Computed values

HSE06 on r²SCAN geometries run on low-density amorphous structure of InGaZnO4 at 5.24 grams per cubic centimetre, Ga atom (bonded to 4 O; 3.60 Å from the defect) at an O vacancy (charge +2; the missing O was bonded to 1 In, 1 Ga and 1 Zn; nearest metals In at 2.2 Å, Zn at 2.2 Å, Ga at 2.8 Å, Zn at 3.1 Å and In at 3.5 Å) (remark: such values missed their lab check; a learned potential made the glass; includes a lasting rearrangement of the glass) finished: ⁷¹Ga NMR quadrupolar coupling parameter C_Q = 11.7 MHz
r²SCAN+rVV10 run on SiOCH model surface of methylated a-SiO2 (2.8 Si-CH3/nm², 1.4 OH/nm²), 3-hexyne adsorbed, slab cell with a surface area of 1.45 nm² (remark: not checked against measurements; one patch of a glass that a learned potential made; the slab may have a lower form) finished: E_ads of the molecule (negative = bound) = -0.76 eV